Computed values

Crystal	Space group	Case	Theory	Remark	Result
BaPd2P4 (101) surface	I4/mmm	terminated by a half layer of Ba over Pd	r2SCAN	-	surface energy 0.67 J/m²
β-gallium sesquioxide	C2/m	fluorine-iron pair (F_{O}–Fe_{Ga})	HSE06	-	binding energy of the complex for (F_{O}-Fe_{Ga}) (q = +2) from F_{O} (q = +1) + Fe_{Ga} (q = +1) (energy cost of separating the pair) -0.31 eV; binding energy of the complex for (F_{O}-Fe_{Ga}) (q = +1) from F_{O} (q = +1) + Fe_{Ga} (q = 0) (energy cost of separating the pair) 0.01 eV; binding energy of the complex for (F_{O}-Fe_{Ga}) (q = 0) from F_{O} (q = +1) + Fe_{Ga} (q = -1) (energy cost of separating the pair) 0.75 eV
Ba2RuRhSi2	P-4m2	-	r2SCAN+rVV10	-	single-layer thickness (outermost atoms, center to center) 5.41 Å; layer strain upon isolation from the bulk 0.0 %; stacking period per layer in the parent crystal 9.49 Å; shortest interatomic distance between layers 4.96 Å
BaBi2O6	P-31m	oxygen-site vacancy (V_{O})	DD-RSH-CAM	-	trap level E_t − E_v (2+/+) 2.79 eV; trap depth E_c − E_t (2+/+) 1.40 eV; trap level E_t − E_v (+/0) 3.18 eV; donor ionization energy (+/0) 1.01 eV; acceptor ionization energy (0/−) 3.39 eV; trap depth E_c − E_t (0/−) 0.80 eV
Gd5Au2Sb (101) surface	I4/mcm	terminated by a half layer of Gd over Gd and Au	r2SCAN	-	out-of-plane displacement of outer gadolinium atoms (positive away from the slab centre) -0.23 Å
orthorhombic CaTiO3	Pnma	Ca vacancy	r2SCAN with HSE06 band edges	By its imaginary polar vibration the perfect crystal would distort at 0 K, and these numbers are for the undistorted form	trap level E_t − E_v (4+/3+) 0.59 eV; trap depth E_c − E_t (4+/3+) 3.34 eV; trap level E_t − E_v (3+/2+) 1.02 eV; trap depth E_c − E_t (3+/2+) 2.90 eV; trap level E_t − E_v (2+/2−) 1.09 eV; trap depth E_c − E_t (2+/2−) 2.83 eV
Y6Ru2In (011) surface	Immm	terminated by a half layer of In over Y	r2SCAN	-	out-of-plane displacement of outer indium atoms (positive away from the slab centre) -0.32 Å
CaMgPb (100) surface	Pnma	terminated by Ca over Mg	r2SCAN	-	surface energy 0.72 J/m²
BaMg3TiN4	Cm	magnesium antisite on the titanium site (Mg_{Ti}), at the defect's most favorable μ limit	r2SCAN with HSE06 band edges	further charges may be stable	E_form (E_F at midgap) 0.72 eV
chalcopyrite MgSnAs₂	I4̄2d, #122	substitutional Sm on the Mg site, at the chemical potential limit most favorable to the defect	r2SCAN+rVV10 with HSE06 band edges	-	E_form (E_F at midgap) 1.70 eV
BiSiTe3	P-31m	neutral bismuth-site vacancy (V_{Bi}), Bi-rich conditions	r2SCAN+rVV10	-	E_f (unrelaxed) 2.83 eV; ΔM_net 1.2 μB
BaNi2Ga (0001) surface	R-3m	terminated by a half layer of Ba over Ni	r2SCAN	-	surface energy 0.79 J/m²
Li2B6O9F2	Cc	fluorine-site vacancy (V_{F}), under growth conditions most conducive to the defect, on the 4a site at (0.27, 0.36, 0.15)	r2SCAN with HSE06 band edges	further charges may be stable	E_form (E_F at midgap) 0.49 eV
Y4GeTe4	C2/m	hydrogen at an interstitial site (H_{i}), at the defect's most favorable μ limit	r2SCAN+rVV10 with HSE06 band edges	-	E_form (E_F at midgap) 0.91 eV
potassium lithium yttrium fluoride	P2_1/c	yttrium self-interstitial (Y_{i}), at the defect's most favorable μ limit	r2SCAN with HSE06 band edges	further charges may be stable	ΔE_f(q = -3) with the Fermi energy at the VBM 32.27 eV
magnesium orthotellurate	R3	substitutional lithium on the magnesium site (Li_{Mg}), Wyckoff position 3a (0, 0, 0.49)	r2SCAN with HSE06 band edges	further charges may be stable	acceptor ionization energy (0/−) 1.81 eV; trap depth E_c − E_t (0/−) 3.22 eV
Zn2SnSiAs4 (101) surface	I-42m	terminated by a half layer of Sn over As	r2SCAN	-	direction-averaged surface stress (tensile positive) 2.0 N/m
silver(I) hydrosulfide	Aem2	-	r2SCAN+rVV10	-	stacking period per layer in the parent crystal 5.89 Å; shortest interatomic distance between layers 2.50 Å
Y11In6Ge4 (101) surface	I4/mmm	terminated by YGe over 2 Y	r2SCAN	-	work function 3.32 eV
Ti3AlN	Pm-3m	single cobalt impurity atom	r2SCAN	it replaces Al; with a chemical potential of -0.78 eV for the replaced atom	heat of solution with respect to the pure elemental solute -0.37 eV
zincblende boron monoarsenide	F-43m	Li_{i} migration, singly positive	HSE06	-	migration barrier for 3D percolation 1.40 eV
Cu2MgSiSe2S2 (113) surface	Fmm2	terminated by Cu over S, from the bulk band edges	r2SCAN	-	CBM depth below vacuum 3.52 eV
ErPt2Si2	P4/nmm	neutral silicon-site vacancy (V_{Si}), 2b lattice site, (x, y, z) = (0.75, 0.25, 0.5), Si-rich chemical potential limit	r2SCAN	-	defect formation energy 1.14 eV
PbZrO4	I4_1/a	oxygen-site vacancy (V_{O})	r2SCAN with HSE06 band edges	further charges may be stable	ZPL position for hole capture by a center of charge 0 1.79 eV; relaxation energy for hole capture in charge state 0 0.80 eV; average vibrational quantum for hole capture by a center of charge 0 38 meV; ΔE_b (classical, nonradiative hole capture, q = 0) 0.31 eV; E_em (radiative h⁺ capture, initial charge 0) 0.99 eV; FWHM at 300 K of the luminescence from hole capture by a centre of charge 0 0.52 eV